First-principles data

With HSE06, we obtain for F on O's site next to a vacancy of O in alpha-quartz SiO2 (P3221) (net spin 1 μB at charge 0 and 0 μB at charge -1, in a metastable form at charge -1) (remark: such barriers missed their lab check, and real ones can be far lower) a classical barrier for electron capture at charge state 0 (configuration-coordinate diagram) of 0.01 eV and a Marcus-theory energy barrier to electron capture, initial charge 0 of 0.01 eV.